DFT results

cubic copper (Cu) (space group Fm3̄m) by DFT (PBEsol) -> single-crystal elastic constant C44 91.92 GPa, VRH Poisson's ratio 0.341, longitudinal sound velocity v_l (polycrystalline) 5.110 km/s, transverse wave speed c_T in a polycrystalline solid 2.513 km/s, elastic-constant Debye temperature T_D 373.7 K [observed: C44 75.4 GPa (cubic, single crystal, 298 K), Poisson's ratio 0.343 (annealed), longitudinal speed of sound 4560 m/s, or 4.56 km/s, transverse speed of sound 2320 m/s, or 2.32 km/s (A1 (fcc)), Debye temperature 343 K (low-temperature value)]
tetragonal ReMoO₆ (space group P4/mmm) by SevenNet-l3i5 (machine-learned potential) -> single-crystal elastic constant C44 54.12 GPa, VRH Poisson's ratio 0.283, longitudinal sound velocity v_l (polycrystalline) 7.917 km/s, transverse wave speed c_T in a polycrystalline solid 4.353 km/s, elastic-constant Debye temperature T_D 601.1 K
tetragonal Cu₈Ga (space group I4/mmm) by PET-OMat-S (machine-learned potential) -> single-crystal elastic constant C44 68.48 GPa, VRH Poisson's ratio 0.348, longitudinal sound velocity v_l (polycrystalline) 4.707 km/s, transverse wave speed c_T in a polycrystalline solid 2.270 km/s, elastic-constant Debye temperature T_D 330.5 K
tetragonal Pd₂NiSn (space group P4/nmm) by PET-OMat-S (machine-learned potential) -> single-crystal elastic constant C44 66.41 GPa, VRH Poisson's ratio 0.373, longitudinal sound velocity v_l (polycrystalline) 4.416 km/s, transverse wave speed c_T in a polycrystalline solid 1.988 km/s, elastic-constant Debye temperature T_D 269.0 K
ZrAu6Al (space group P4/mmm) by EAM (force field) (remark: doubtful: it relaxed to a cell whose proportions differ from the given one's by over 8%) -> single-crystal elastic constant C44 32.67 GPa, VRH Poisson's ratio 0.430, longitudinal sound velocity v_l (polycrystalline) 3.176 km/s, transverse wave speed c_T in a polycrystalline solid 1.116 km/s, elastic-constant Debye temperature T_D 143.7 K
CaSc2In4 (space group I4/mmm) by PET-OMat-S (machine-learned potential) -> single-crystal elastic constant C44 32.33 GPa, VRH Poisson's ratio 0.257, longitudinal sound velocity v_l (polycrystalline) 4.064 km/s, transverse wave speed c_T in a polycrystalline solid 2.322 km/s, elastic-constant Debye temperature T_D 262.0 K
LaMnTiSi2 (space group I-4m2) by MACE-MPA-0 (machine-learned potential) -> single-crystal elastic constant C44 68.17 GPa, VRH Poisson's ratio 0.255
hexagonal Fe₃SnSe₂ (space group P6₃/mmc) by rVV10 -> single-crystal elastic constant C44 12.32 GPa, VRH Poisson's ratio 0.332